Calculated properties

GGA-PBEsol gives AlBN<sub>2</sub> (R3m) (+1% axial strain in the [0001] direction) an average volume per atom of 8.3 Å3/atom.
PET-MAD-S 1.6 (machine-learned potential) gives TiSn3S8 (R-3m) (+3% uniaxial strain along [11-20]) an average volume per atom of 23.2 Å3/atom.
r²SCAN predicts that MgZnO2 (Cmmm) has an average volume per atom of 12.3 Å3/atom.
rev-vdW-DF2 predicts that MoSSe (P-6m2) (+3% axial strain in the [11-20] direction) has an average volume per atom of 19.4 Å3/atom.